Calculated properties

- tetragonal (P42/nmc) HfO2 doped with Mg on 3.12% of the cation sites, with compensating vacancies on 1.56% and uncompensated vacancies on 1.56% of the O sites, stress-free, one quasi-random Hf31MgO62 cell: r²SCAN+rVV10 (remark: not checked against measurements; the tetragonal cell is distorted, and is tetragonal only on average) calculated band gap (counting any defect levels) 1.8 eV
- polar orthorhombic (Pca21) HfO2 with Gd on 6.25% of the cation sites and F on 3.12% of the anion sites, stress-free, one quasi-random Hf30Gd2O62F2 cell, uniform polarization reversal through the tetragonal structure: HSE06 on r²SCAN+rVV10 geometries (remark: the tetragonal structure is distorted; 4f levels left out) calculated band gap (at the transition state) 6.4 eV
- La,Sc-codoped polar orthorhombic (Pca2_1) ZrO2 with La on 6.25% and Sc on 6.25% of the cation sites and compensating vacancies on 3.12% of the O sites, stress-free, one quasi-random Zr28La2Sc2O62 cell, uniform polarization reversal with oxygen crossing the cation planes, through Pbcm: HSE06 on r²SCAN+rVV10 geometries (remark: a more distorted form of the stress-free polar phase is lower) calculated band gap (at the transition state) 4.8 eV
- AbC BcA-stacked parallel bilayer of CdI2-structured ZnBr2 on SnSe2, sites lettered from the bottom, anions in capitals, strained to a common lattice: DFT-LDA (remark: not checked against measurements) calculated band gap 0.6 eV
- α-In2Se3-type monolayer of In2Se2Te (Se-In-Te-In-Se from the bottom), relaxed from a polar start, fourfold metal below and sixfold above: r2SCAN meta-GGA (remark: not checked against measurements; another form is lower than the polar one) calculated band gap 0.3 eV
- perovskite-type BaZrO3 with 2 In on the Zr sublattice and 1 vacancy on the O sublattice per 8 formula units, lowest arrangement found, stress-free, space group Pmm2: HSE06 on r²SCAN+rVV10 geometries (remark: not checked against measurements; its symmetry isn't settled) calculated band gap 3.6 eV
- zinc blende GaN with Li on 12.5% of the cation sites and Zr on 25% of the cation sites, stress-free, one quasi-random Ga30Zr12Li6N48 cell: HSE06 on r²SCAN+rVV10 geometries (remark: this method missed its lab check) calculated band gap (counting any defect levels) 1.9 eV
- Er-substituted polar orthorhombic ZrO2 with Er on 6.25% of cation sites and 1.56% of the O sites vacant to compensate it, clamped to the polar phase's (001) plane at 0% biaxial strain, in its own lowest orientation, one quasi-random Zr30Er2O63 cell: HSE06 on r²SCAN+rVV10 geometries (remark: not checked against measurements; 4f levels left out) calculated band gap (counting any defect levels) 4.8 eV